| Compound | Symmetry | Functional | Mass density [g cm⁻³] | E_coh per atom [eV/atom] |
|---|---|---|---|---|
| Bi2FeO6 | C2, no. 5 | DFT (r2SCAN) | 8.10 | 4.12 |